Ca₂SnO₄(100) surface (Pbam, #55), slab thickness = 8.6 Å; DFT-r2SCAN; conduction band minimum below the vacuum level: 3.7 eV
SnSSe (Imma), (110) surface, 10.6 Å film; HSE06@PBE; conduction band minimum below the vacuum level: 5.0 eV
ZrO₂, slab cut parallel to the (010) plane, thickness ≈ 8 Å; HSE06@PBE; conduction band minimum below the vacuum level: 1.3 eV
KO3Br (R3m), (11-20) surface, 17.8 Å film; PBEsol+D3; conduction band minimum below the vacuum level: 2.5 eV
Ga₃PAs₂(010) surface (Imm2, #44), slab thickness = 5.9 Å; HSE06@PBE; conduction band minimum below the vacuum level: 4.6 eV
2H-SnS₂ (P3̄m1, #164), 2D sheet, 1L; PBE+D3(BJ); conduction band minimum below the vacuum level: 5.2 eV; vs lab value: SnS2 (P-3m1): electron affinity = 4.16 eV (single crystal, 300 K, slight surface contamination, possible band bending, XPS and IPES)
GaAl₂P₂As(010) surface (Imm2, #44), slab thickness = 3.9 Å; r2SCAN+D3(BJ); conduction band minimum below the vacuum level: 3.5 eV
wurtzite CdTe (P63mc), (11-20) surface, 6.9 Å film; DFT (LDA); conduction band minimum below the vacuum level: 4.0 eV; vs lab value: CdTe (zinc blende, F-43m): electron affinity = 4.28 eV (300 K)